We ran r2SCAN on the point defect As_{Mn} (11-fold site) in Mn2Ge (P6_3/mmc) (1-in-24 replacement) and found that its substitution energy is 1.87 eV. We ran optPBE-vdW on a neutral Pt vacancy in PtIn5 (I4/mcm) (24-atom cell, Pt-rich) (remark: doubtful: it includes the strain energy of another functional's geometry) and found that its defect formation energy is 1.41 eV.